First-principles data

Task: estimate the r2SCAN+rVV10 result for a gain peak (mostly the antisymmetric C-H stretch of CH3 bonded to N; the 2nd highest in wavenumber of 5 such) in the infrared difference spectrum (after less before, reacting groups only, field normal to the surface, 20 cm-1 line width) of the step Hf(NMe2)4 → Hf(NMe2)3* + NMe2* on clean Al(111) (cell area 1.1 nm²) (remark: not checked against measurements; the product may have lower forms).
Answer: integrated absorption intensity A gained per cell, as for one IR line of equal height 8.3 km/mol